First-principles data

HSE gives orthorhombic Ti2GeO6 (C222, no. 21) (remark: doubtful: it includes the strain energy of another functional's geometry) a mixing energy relative to TiO2 and GeO2 in the P6222 structure of -19.26 meV/atom.